Computed values

compound  case  method  remark  adsorption energy relative to that on the clean surface (positive = destabilized) [eV]
BH₃ adsorbed on the Ru(0001) surface with 2.5 preadsorbed acetylacetonate ligands per nm²  1.59 nm² cell, acac: acetylacetonate  rev-vdW-DF2  this method missed its lab check on clean surfaces; the clean surface's cell may differ in width  0.07
MoI₂ on O-precovered Mo(110) (6.2 O/nm²)  slab area 1.12 × 10⁻¹⁴ cm² per cell  r²SCAN+rVV10//rev-vdW-DF2  the same calculation in rev-vdW-DF2 missed its lab check on clean surfaces; the layer rearranges into a higher form than its reference, and a lower one may exist; a bond is so stretched that an adsorbate may be little more than its pieces; an adsorbed state may be short-lived  1.24